First-principles data

- Al-site-doped AlSb (F-43m) with 2.7×10²⁰ Ge atoms per cm³ (1.56% of that sublattice), ordered neutral dopants, r2SCAN+rVV10 lattice parameters of the pristine host, spin-orbit coupling neglected: LAK on r2SCAN geometries (remark: not checked against measurements) theoretical host bandgap before doping 1.644 eV